Simulation summary

With r2SCAN, we obtain for Au4Al2Sn (R-3m) a modulus of elasticity in shear of 21.2 GPa, a modulus of elasticity in tension of 59.6 GPa, a Poisson's ratio ν of 0.40, a crystallographic density Dx of 11.9 g/cc, a bulk modulus of 103 GPa and an AU of 0.87. Experimentally, CaRe2O8 (phase not stated) has a density of 4.94 g/cm³. Calculations on CaRe2O8 (P-3m1) with r²SCAN+rVV10 yield a modulus of elasticity in shear of 17.7 GPa, a modulus of elasticity in tension of 44.1 GPa, a Poisson's ratio ν of 0.24, a crystallographic density Dx of 5.29 g/cc, a bulk modulus of 20.6 GPa and an AU of 7.9. With r²SCAN+rVV10, we obtain for AgCu2GaTe4 (I-42m) a modulus of elasticity in shear of 9.8 GPa, a modulus of elasticity in tension of 27.7 GPa, a Poisson's ratio ν of 0.42, a crystallographic density Dx of 6.25 g/cc, a bulk modulus of 57.4 GPa and an AU of 2.5. Calculations on Sc6PN2S3 (C2/m) with r2SCAN yield a modulus of elasticity in shear of 89.5 GPa, a modulus of elasticity in tension of 216 GPa, a Poisson's ratio ν of 0.21, a crystallographic density Dx of 3.74 g/cc, a bulk modulus of 123 GPa and an AU of 0.14. Calculations on HfZrTi2N4 (P2/m) with r2SCAN yield a modulus of elasticity in shear of 174 GPa, a modulus of elasticity in tension of 429 GPa, a Poisson's ratio ν of 0.24, a crystallographic density Dx of 8.18 g/cc, a bulk modulus of 272 GPa and an AU of 0.19. Calculations on YNi2GaSi (P4/nmm) with r2SCAN yield a modulus of elasticity in shear of 56.2 GPa, a modulus of elasticity in tension of 148 GPa, a Poisson's ratio ν of 0.32, a crystallographic density Dx of 6.61 g/cc, a bulk modulus of 137 GPa and an AU of 0.49. With r2SCAN, we obtain for La12ScMg3 (P4/mmm) a modulus of elasticity in shear of 19.9 GPa, a modulus of elasticity in tension of 48.2 GPa, a Poisson's ratio ν of 0.21, a crystallographic density Dx of 5.39 g/cc, a bulk modulus of 27.7 GPa and an AU of 0.26. With r2SCAN, we obtain for LuIr3B2 (P6/mmm) a modulus of elasticity in shear of 135 GPa, a modulus of elasticity in tension of 348 GPa, a Poisson's ratio ν of 0.29, a crystallographic density Dx of 16.3 g/cc, a bulk modulus of 270 GPa and an AU of 0.36. Calculations on Pt9Al2Sb (P4/mmm) with r2SCAN yield a modulus of elasticity in shear of 74.4 GPa, a modulus of elasticity in tension of 202 GPa, a Poisson's ratio ν of 0.36, a crystallographic density Dx of 17.4 g/cc, a bulk modulus of 233 GPa and an AU of 0.08. Calculations on Sc2Pd8As (P4/mmm) with r2SCAN yield a modulus of elasticity in shear of 64.2 GPa, a modulus of elasticity in tension of 170 GPa, a Poisson's ratio ν of 0.32, a crystallographic density Dx of 9.67 g/cc, a bulk modulus of 161 GPa and an AU of 0.23. With r2SCAN, we obtain for La2Pt3Ga2 (Cmcm) a modulus of elasticity in shear of 19.8 GPa, a modulus of elasticity in tension of 55.9 GPa, a Poisson's ratio ν of 0.41, a crystallographic density Dx of 11.2 g/cc, a bulk modulus of 103 GPa and an AU of 8.8. Calculations on Sc2Pd9Zn (P4/mmm) with r2SCAN yield a modulus of elasticity in shear of 53.0 GPa, a modulus of elasticity in tension of 143 GPa, a Poisson's ratio ν of 0.35, a crystallographic density Dx of 10.1 g/cc, a bulk modulus of 162 GPa and an AU of 1.5.